Computed values

formula, case, functional, remark, result
bare Si(001) slab with the (2×1) reconstruction, "band of the wag of SiH2 bonded to C and Ge (mixed with the rock of CH3 bonded to Si; one mode per cell) at the reacting site after the step SiH3CH3(g) → SiH2CH3* + H* (at neighbouring atoms of two dimers in one row (bare Ge and bare Ge)), cell area 2.4 nm²", DFT (PBEsol), "not checked against measurements; the product may have lower forms; rough, from few k-points", in-plane IR intensity per cell (x + y) 12 km/mol
Q³ α-cristobalite SiO2(101) surface (4.9 SiOH nm⁻²), "band of the Hf-N stretch of NH2 bonded to Hf and N (mixed with the skeletal bend at NH bonded to Hf and N; one mode per cell) at the reacting site after the step O-HfCl3* + N2H4 → O-HfCl2(NHNH2)* + HCl (earlier: HfCl4 binds at O-H and loses Cl as HCl), cell area 1.6 nm²", DFT (PBEsol), "not checked against measurements; the product may have lower forms; less sure, as it couples to atoms that were held", IR intensity per cell from the dynamic dipole normal to the surface 0.0 km/mol
amorphous Al2O3 with a surface OH density of 7.2 nm⁻², "band of the bend of OH bonded to Al (one mode per cell) at the reacting site before the step O-H* + SiMe3(NMe2) → O-SiMe3* + HNMe2, cell area 1.1 nm²", rev-vdW-DF2, "not checked against measurements; one small patch, and a learned potential made the glass", IR intensity per cell from the dynamic dipole normal to the surface 99 km/mol
"Ge(100)-(2×1), with one OH and one H on each dimer, and every OH on the same side of the row", "band of the rock of CH2 bonded to C and N (mixed with the rock of CH3 bonded to C; rock of CH3 bonded to N; the higher in wavenumber of 2 such; 2 modes per cell) at the reacting site after the step O-H* + Hf(NEtMe)4 → O-Hf(NEtMe)3* + HNEtMe, 1.3 nm² cell", r²SCAN+rVV10, "not checked against measurements; this method's intensities are noisy on Si and Ge, and weak ones by twofold or more; the product may have lower forms", IR intensity per cell from the dynamic dipole normal to the surface 8.6 km/mol
β-Si3N4(0001) with 6.0 NH2 and 6.0 NH per nm², "band of the rock of NH2 bonded to Si (the lower in wavenumber of 2 such; 2 modes per cell) at the reacting site after the step N-H* + MoF6 → N-MoF5* + HF, 1.5 nm² cell", DFT (PBEsol), "not checked against measurements; the product may have lower forms; less sure, as it couples to atoms that were held", IR intensity per cell from the dynamic dipole normal to the surface 1.0 km/mol
hydroxylated (-111) face of monoclinic-phase HfO2 with singly coordinated OH at 2.3 nm⁻² and bridging OH at 2.3 nm⁻², "band of the skeletal bend at C bonded to C and two O (mixed with the skeletal bend at C bonded to C and three F; the lower in wavenumber of 2 such; one mode per cell) at the reacting site after the step OH* + CF3COOH → O2CCF3* + H2O, cell area 1.3 nm²", DFT (PBEsol), not checked against measurements; the product may have lower forms, IR intensity per cell from the dynamic dipole normal to the surface 0.8 km/mol
clean Cu(111), "band of the bend of CH bonded to two C (mixed with the C-C stretch of CH bonded to two C; bend of CH bonded to two C and Cu; the 4th highest in wavenumber of 8 such; one mode per cell) at the reacting site after the step aniline → NHPh* + H* (aniline dissociates at a bond to H), cell area 0.9 nm²", r²SCAN+rVV10, not checked against measurements; the product may have lower forms, IR intensity per cell from the dynamic dipole normal to the surface 0.1 km/mol
clean Ru(0001), "band of the C-H stretch of CH3 bonded to N (the 2nd highest in wavenumber of 5 such; 4 modes per cell) at the reacting site after the step Hf(NMe2)4 → Hf(NMe2)3* + NMe2*, cell area 1.0 nm²", DFT (PBEsol), not checked against measurements; the product may have lower forms, IR intensity per cell from the dynamic dipole normal to the surface 37 km/mol